r²SCAN + spin-orbit coupling predicts that holes in ScIrF6 (R-3) (remark: The holes are so heavy that they may hop rather than move in bands, which the calculation assumes) has a Seebeck coefficient at 600 K (doping 1e+18 per cm³) of 823 μV/K, a Seebeck coefficient at 600 K (doping 1e+19 per cm³) of 624 μV/K, a Seebeck coefficient at 600 K (doping 1e+20 per cm³) of 426 μV/K and a Seebeck coefficient at 600 K (doping 1e+21 per cm³) of 228 μV/K.